First-principles data

| formula | symmetry | case | functional | remark | result |
|---|---|---|---|---|---|
| triclinic HfZr$_2$MoC$_4$ | P-1 | F-on-C substitution (F$_{C}$) (next to 2 Hf, 1 Mo and 3 Zr), 1 in 16 | PET-MAD-S 1.6 (machine-learned potential) | - | energy of substitution -3.49 eV |
| triclinic Hg$_2$Sb$_{12}$Se$_7$Te$_{14}$ | P1 | close pair | rVV10 | doubtful | defect pairing energy (negative when pairing is favourable) 0.004 eV |
| cubic Hf$_3$Au$_2$Al | Fd-3m | neutral vacancy on the Al sublattice (V$_{Al}$), 24-atom cell, from the pure elements | SCAN+rVV10 | - | E$_{form}$ 2.70 eV |
| layered LiMoO$_2$(10-10) surface | R-3m | 4.0 Å film | PBEsol | - | computed band-gap energy 0.00 eV |